First-principles data

## Ga2Pt4Ca in No. 140, no spin
r2SCAN results
ρ: 12.77 g/cm³
cohesive energy (E_coh): 5.08 eV atom⁻¹
total DOS at the Fermi energy: 0.43 per eV per atom

## BiLu2O in No. 129
HSE06 results
ρ: 11.36 g/cm³

## SrI2 in Pca21
r2SCAN+rVV10 results
ρ: 4.53 g/cm³
cohesive energy (E_coh): 3.55 eV atom⁻¹
expt.: SrI2 (Pbca): density = 4.55 g/cm³, cohesive energy = 3.23 eV per atom (heats of formation)

## W2MnO7 in No. 148
r2SCAN results
ρ: 4.49 g/cm³
cohesive energy (E_coh): 6.11 eV atom⁻¹

## IrLiF4 in No. 14
r2SCAN+rVV10 results
ρ: 6.97 g/cm³
formation energy ΔEcp relative to the most competing phases: 62 meV per atom
cohesive energy (E_coh): 4.22 eV atom⁻¹

## Mn7O8 in No. 5
r2SCAN+U results
ρ: 4.36 g/cm³
formation energy ΔEcp relative to the most competing phases: 184 meV per atom

## NaCr2F6 in P21
r2SCAN+U results
ρ: 3.45 g/cm³
formation energy ΔEcp relative to the most competing phases: 33 meV per atom

## Cs2SeCl6 in No. 225
PBE results
ρ: 3.06 g/cm³
formation energy ΔEcp relative to the most competing phases: -99 meV per atom
cohesive energy (E_coh): 2.62 eV atom⁻¹